Computed values

bare NiAl(110), surface Al atom (bonded to 6 Ni and 2 Al, and to N of the adsorbate; 0.3 Å above the adsorbate-free surface's top heavy atom) beside intact adsorbed NMe3, coverage 1.08 per nm² / r2SCAN+rVV10 / shortest bond length Al-Ni: 2.52 Å / longest bond length Al-Ni: 2.80 Å / bond length Al-Al: 2.89 Å / bond length Al-N (to the adsorbate): 2.20 Å